DFT results

When Be migration by the vacancy mechanism in NbB2 (P6/mmm) (on Nb's site, paired with a vacancy of Nb) is calculated with PBEsol on r2SCAN geometries (remark: not checked against measurements; activation energies built on it missed their lab check), the migration barrier (within the (001) plane) is 5.40 eV, the upper bound on the migration barrier (in all three dimensions) is 7.16 eV and the top of the highest hop in which the guest moves (above the lowest guest-vacancy pair) is 5.40 eV. We ran r²SCAN on Ge migration by the interstitial mechanism in HfC (Fm-3m) (remark: not checked against measurements) and found that its migration barrier (in all three dimensions) is 2.88 eV, its solution energy at the highest saddle (against bulk Ge) is 9.77 eV, its energy of the true interstitial above the lowest form, where it takes a host atom's site is 0.90 eV and its migration barrier as a true interstitial, never resting on a host atom's site is 1.97 eV. We ran HSE on diffusion of the O self-interstitial in bulk monoclinic HfO2 (charge -2) (remark: the same calculation in r2SCAN missed its lab check; no finite-size charge correction) and found that its migration barrier is 0.24 eV. When vacancy-mediated Al self-diffusion in tetragonal NbAl₃ (#139) (self-diffusion) is calculated with RPBE on r2SCAN geometries (remark: not checked against measurements; activation energies built on it missed their lab check), the migration barrier (within the (001) plane) is 0.88 eV and the upper bound on the migration barrier (in all three dimensions) is 1.16 eV. We ran PBEsol on r2SCAN geometries on Ga diffusion via vacancies in hexagonal MoC (#187) (on C's site, paired with a vacancy of C) (remark: not checked against measurements; activation energies built on it missed their lab check) and found that its migration barrier (within the (001) plane) is 2.23 eV, its upper bound on the migration barrier (in all three dimensions) is 5.20 eV and its top of the highest hop in which the guest moves (above the lowest guest-vacancy pair) is 1.65 eV. When Re migration by the vacancy mechanism in Al3Sc (Pm-3m) (on Al's site, paired with a vacancy of Al) is calculated with optB86b-vdW on r2SCAN geometries (remark: not checked against measurements; activation energies built on it missed their lab check), the migration barrier (in all three dimensions) is 2.35 eV and the top of the highest hop in which the guest moves (above the lowest guest-vacancy pair) is 2.35 eV. When diffusion of interstitial He in CuAu-I ordered InGaAs₂ (an ordered alloy, path: the lowest for long-range travel within one plane, charge 0) is calculated with GGA-PBEsol (remark: not checked against measurements), the migration barrier is 0.43 eV. We ran PBEsol on r2SCAN geometries on Pd diffusion via vacancies in cubic IrAl (#221) (on Ir's site, paired with a vacancy of Ir) (remark: not checked against measurements; an upper bound; activation energies built on it missed their lab check) and found that its migration barrier (in all three dimensions) is 4.65 eV and its top of the highest hop in which the guest moves (above the lowest guest-vacancy pair) is 2.94 eV. We ran PBEsol on r2SCAN geometries on Cr diffusion via vacancies in trigonal V₂N (#162) (on V's site, paired with a vacancy of V) (remark: not checked against measurements; activation energies built on it missed their lab check) and found that its migration barrier (within the (001) plane) is 2.84 eV, its upper bound on the migration barrier (in all three dimensions) is 3.01 eV and its top of the highest hop in which the guest moves (above the lowest guest-vacancy pair) is 2.84 eV. We ran optB86b-vdW on r2SCAN geometries on Zr diffusion via vacancies in hexagonal Ta₂AlC (#194) (starting from Zr on Al's site and a vacancy of Al, whose lowest pair has Zr moved to Ta's site) (remark: not checked against measurements; activation energies built on it missed their lab check) and found that its migration barrier (within the (001) plane) is 1.25 eV and its top of the highest hop in which the guest moves (above the lowest guest-vacancy pair) is 1.25 eV. We ran RPBE on r2SCAN geometries on Fe diffusion via vacancies in cubic ZrN (#225) (on N's site, paired with a vacancy of N) (remark: not checked against measurements; activation energies built on it missed their lab check) and found that its migration barrier (in all three dimensions) is 2.49 eV and its top of the highest hop in which the guest moves (above the lowest guest-vacancy pair) is 1.95 eV. When Ta diffusion via vacancies in cubic Mo₃Al (#223) (on Mo's site, paired with a vacancy of Mo) is calculated with RPBE on r2SCAN geometries (remark: not checked against measurements; an upper bound; activation energies built on it missed their lab check), the migration barrier (along [100]) is 3.47 eV, the upper bound on the migration barrier (in all three dimensions) is 3.51 eV and the top of the highest hop in which the guest moves (above the lowest guest-vacancy pair) is 3.28 eV. When (0001) twin-boundary diffusion of interstitial Cu in WC-type TaN is calculated with GGA-PBEsol (remark: not checked against measurements), the migration barrier (along [11-20]) is 4.11 eV and the migration barrier (along [-1100]) is 4.11 eV. When the Ir–vacancy pair moving on the N sublattice in tetragonal TiAlN₂ (#141) (an ordered alloy) is calculated with RPBE on r2SCAN geometries (remark: not checked against measurements; activation energies built on it missed their lab check), the migration barrier (in all three dimensions) is 3.36 eV and the top of the highest hop in which the guest moves (above the lowest guest-vacancy pair) is 1.09 eV. When diffusion of the pair of substitutional S and a vacancy on Si sites in bulk fluorite NiSi2 is calculated with RPBE (remark: not checked against measurements), the migration barrier is 1.36 eV. When Mo diffusion via vacancies in tetragonal Ru₂Al₃ (#139) (on Al's site, paired with a vacancy of Al) is calculated with optB86b-vdW on r2SCAN geometries (remark: not checked against measurements; activation energies built on it missed their lab check), the migration barrier (within the (001) plane) is 1.00 eV, the upper bound on the migration barrier (in all three dimensions) is 3.65 eV and the top of the highest hop in which the guest moves (above the lowest guest-vacancy pair) is 1.00 eV. When diffusion of the pair of substitutional Si and a vacancy on Ni sites along the Σ5 (210)[001] symmetric tilt grain boundary in CsCl-type NiAl is calculated with RPBE (remark: not checked against measurements; the defect's lowest form includes an antisite, and might come apart; a path might leave an antisite behind; a lower path may exist), the migration barrier (along [001]) is 1.31 eV, the migration barrier (along [1-20]) is 2.34 eV, the migration barrier in the easiest direction minus the bulk's is -0.79 eV and the migration barrier in the easiest direction minus the bulk's, plus the segregation energy is -2.13 eV. When diffusion of interstitial In in hexagonal ZrB₂ (#191) is calculated with PBEsol on r2SCAN geometries (remark: not checked against measurements; a lower path may be missing), the migration barrier (within the (001) plane) is 4.20 eV. When diffusion of the W self-interstitial along the (103)[010] symmetric tilt grain boundary in C11b WSi2 is calculated with r²SCAN (remark: not checked against measurements; a path might leave an antisite behind; may depend on the cell's width), the migration barrier (along [-301]) is 4.17 eV, the migration barrier in the easiest direction minus the bulk's is 0.74 eV and the migration barrier in the easiest direction minus the bulk's, plus the segregation energy is -2.56 eV. We ran r²SCAN on diffusion of interstitial Au in cubic CaF₂ (path: the lowest for long-range travel, charge +1) (remark: not checked against measurements) and found that its migration barrier is 0.93 eV, its migration volume (positive if pressure raises the barrier) is 9.0 Å³, its slope of the migration barrier with tensile biaxial strain in the (001) plane (minimum over orientations) is -97 meV/%, its slope of the migration barrier with tensile biaxial strain in the (001) plane (maximum over orientations) is -22 meV/%, its slope of the migration barrier with tensile strain under uniaxial stress along [110] (minimum over orientations) is -87 meV/% and its slope of the migration barrier with tensile strain under uniaxial stress along [110] (maximum over orientations) is 75 meV/%. We ran r²SCAN on diffusion of interstitial Zn in tetragonal Ti₂N (#136) (remark: not checked against measurements) and found that its migration barrier (along [001]) is 0.09 eV, its migration barrier (in all three dimensions) is 2.57 eV and its solution energy at the highest saddle (against bulk Zn) is 4.07 eV. We ran PBEsol on r2SCAN geometries on La migration by the vacancy mechanism in Ni2Al3 (P-3m1) (on Ni's site, paired with a vacancy of Ni) (remark: not checked against measurements; an upper bound; activation energies built on it missed their lab check) and found that its migration barrier (within the (001) plane) is 3.02 eV and its upper bound on the migration barrier (in all three dimensions) is 3.54 eV. We ran PBEsol on r2SCAN geometries on Mo migration by the interstitial mechanism in Ni2Si (Pnma) (axes b < a < c) (remark: not checked against measurements; the whole cell distorts, so it may depend on the cell's size) and found that its migration barrier (along [010]) is 1.92 eV, its migration barrier (in all three dimensions) is 2.21 eV and its solution energy at the highest saddle (against bulk Mo) is 5.96 eV. When Bi migration by the vacancy mechanism in TiC (Fm-3m) (on C's site, paired with a vacancy of C) is calculated with r²SCAN (remark: not checked against measurements; activation energies built on it missed their lab check), the migration barrier (in all three dimensions) is 3.18 eV and the top of the highest hop in which the guest moves (above the lowest guest-vacancy pair) is 1.79 eV. When Ni diffusion via vacancies in orthorhombic ZrSi₂ (#63) (on Zr's site, paired with a vacancy of Zr, axes c < a < b) is calculated with r²SCAN (remark: not checked against measurements; activation energies built on it missed their lab check), the migration barrier (along [100]) is 3.72 eV, the upper bound on the migration barrier (within the (010) plane) is 3.99 eV, the upper bound on the migration barrier (in all three dimensions) is 5.02 eV and the top of the highest hop in which the guest moves (above the lowest guest-vacancy pair) is 2.02 eV. When Zn diffusion via vacancies in cubic AuAl₂ (#225) (on Al's site, paired with a vacancy of Al) is calculated with r²SCAN (remark: not checked against measurements; activation energies built on it missed their lab check), the migration barrier (in all three dimensions) is 1.11 eV and the top of the highest hop in which the guest moves (above the lowest guest-vacancy pair) is 0.82 eV. When diffusion of the pair of substitutional Cu and a vacancy on Al sites along the coincidence interface of Al3Sc(111) with Ti-terminated TiN(111) (matched at 1:4 surface cells, rotated by 0°, TiN strained by -3.4% and -3.4%) is calculated with r²SCAN (remark: this method missed its lab check; an idealized interface), the migration barrier (along [10-1]) is 1.17 eV, the migration barrier (along [-12-1]) is 1.17 eV, the migration barrier in the easiest direction minus the bulk's is 0.02 eV and the migration barrier in the easiest direction minus the bulk's, plus the segregation energy is 0.47 eV. We ran RPBE on diffusion of the pair of substitutional S and a vacancy on Si sites along the (101) twin boundary in MnP-type NiSi (remark: not checked against measurements) and found that its migration barrier (along [010]) is 1.04 eV, its migration barrier (along [-101]) is 1.21 eV, its migration barrier in the easiest direction minus the bulk's is -0.32 eV and its migration barrier in the easiest direction minus the bulk's, plus the segregation energy is -0.45 eV.